First-principles data

Task: estimate the PBEsol with the coupling to phonons, with spin-orbit coupling result for Th2Pb in I4/mcm.
Answer: γ (with SOC) 8.07 mJ/(mol K²)

Q: What does PBEsol with the coupling to phonons, with spin-orbit coupling give for cubic AuPbBi in F$\bar{4}$3m, #216?
A: The γ (with SOC) is 4.73 mJ/(mol K²).